DFT results

bilayer of GaSe-type In2SeTe (Se-In-In-Te from the bottom) midway between AbbA BaaB and AbbA CbbC stacking, registry given bottom first, anions in caps / HSE06-D3(BJ) on r²SCAN+rVV10 geometries (remark: not checked against measurements; sensitive to the layer spacing, which this method didn't relax) / ΔE w.r.t. AbbA BaaB stacking 25.57 meV per unit cell
antiparallel bilayer of GaSe-type AlSe with its upper layer shifted 1/6 of the cell's long diagonal from AbbA AccA stacking, sites lettered from the bottom, anions in capitals, AbbA BaaB is at 1/3 / r²SCAN+rVV10 (remark: not checked against measurements) / ΔE w.r.t. AbbA BaaB stacking 36.52 meV per unit cell / vertical distance between the nearest atomic planes of adjacent layers 3.699 angstrom